We ran r2SCAN+rVV10 on orthorhombic AlGaMnSeTe3 (Pmn21, orthorhombic) and found that its magnetic moment per atom is 0.00 Bohr magnetons per atom.
We ran rev-vdW-DF2 on hexagonal CuLa3S5 (P63/mcm, hexagonal) and found that its magnetic moment per atom is 0.00 Bohr magnetons per atom.
We ran r2SCAN+U on monoclinic F7Mn2Mo (C2, monoclinic) and found that its magnetic moment per atom is 0.00 Bohr magnetons per atom.
We ran r2SCAN meta-GGA on orthorhombic AlO5ScTi (Pnnm, orthorhombic) and found that its magnetic moment per atom is 0.00 Bohr magnetons per atom.
We ran r2SCAN meta-GGA on orthorhombic barium monoferrite (BaFe2O4) (Cmc21, orthorhombic) and found that its magnetic moment per atom is 0.00 Bohr magnetons per atom.
When trigonal Mo3N4P (P-31m, trigonal) is calculated with r2SCAN+rVV10, the magnetic moment per atom is 0.00 Bohr magnetons per atom.
We ran r2SCAN+rVV10 on hexagonal GaNiTe2 (P-6m2, hexagonal) (remark: the magnetic order is undecided) and found that its magnetic moment per atom is 0.10 Bohr magnetons per atom.
We ran r2SCAN meta-GGA on monoclinic BaPd3Si5 (Cm, monoclinic) and found that its magnetic moment per atom is 0.00 Bohr magnetons per atom.
We ran r2SCAN meta-GGA on orthorhombic Ag4BaO3 (Cmcm, orthorhombic) and found that its magnetic moment per atom is 0.00 Bohr magnetons per atom.
When triclinic CrO6Y2 (P-1, triclinic) is calculated with r2SCAN meta-GGA, the magnetic moment per atom is 0.00 Bohr magnetons per atom.
When cubic CoLu (Pm-3m, cubic) is calculated with r2SCAN meta-GGA, the magnetic moment per atom is 0.00 Bohr magnetons per atom.
When hexagonal AlInO3 (P63/mmc, hexagonal) is calculated with r2SCAN meta-GGA, the magnetic moment per atom is 0.00 Bohr magnetons per atom.
When monoclinic GeO4Tc (P21/c, monoclinic) is calculated with HSE06 hybrid DFT, the magnetic moment per atom is 0.00 Bohr magnetons per atom.
We ran r2SCAN+U on monoclinic Cr2NbO6 (Pc, monoclinic) (remark: the magnetic order is undecided) and found that its magnetic moment per atom is 0.56 Bohr magnetons per atom.
We ran r2SCAN meta-GGA on MnInGaAlO6 (P31m) (remark: the magnetic order is undecided) and found that its magnetic moment per atom is 0.13 Bohr magnetons per atom.
When orthorhombic CuV (Cmmm, orthorhombic) is calculated with r2SCAN meta-GGA, the magnetic moment per atom is 0.00 Bohr magnetons per atom.